CdHgZn4S4Se2 in Cm / TM (remark: doubtful: it includes the strain energy of another functional's geometry) / energy of mixing from HgZn2S2Se and CdZn2S2Se in the Imm2 structure: -0.260 meV/atom